Computed values

AsO6SbSr (No. 162)
functional: GW (G0W0@r2SCAN)
computed band gap: 5.50 eV

AlCuPd2 (No. 123)
functional: PBEsol
volume: 13.4 Å³ per atom

Pb2As2S3Po2 (P-3m1)
functional: r2SCAN+rVV10
remark: without LO-TO splitting
highest zone-center phonon frequency: 246 cm⁻¹

Nb3SnTe6 (No. 182)
functional: PBEsol
formation energy: -0.42 eV per atom

Sn2Zr (No. 181)
functional: MACE-MPA-0 (machine-learned potential)
volume: 23.3 Å³ per atom

Ag2S2Sr (No. 141)
functional: SevenNet-0 (machine-learned potential)
volume: 24.6 Å³ per atom

MnNi14Sn (No. 123)
functional: MACE-MPA-0 (machine-learned potential)
volume: 11.5 Å³ per atom

Al4AsBiPSb (No. 6)
functional: LDA
computed smallest direct gap: 0.242 eV

C5Hf2Si2W (No. 160)
functional: PET-OMAD-S (machine-learned potential)
remark: without LO-TO splitting
highest zone-center phonon frequency: 818 cm⁻¹

B2GaNSb2 (No. 156)
functional: PBEsol
lowest optical phonon at the zone centre (negative if imaginary): 69.83 cm⁻¹

CNSi2Ti4 (No. 164)
functional: r2SCAN+D3(BJ)-ATM
computed band gap: 0.00 eV

PbV (No. 198)
functional: r²SCAN
density: 11.16 g/cm³
mean distance to the nearest neighbour: 2.720 Å
lattice constant a: 5.356 Å
mean distance from the Pb site to its 13 nearest neighbours: 3.076 Å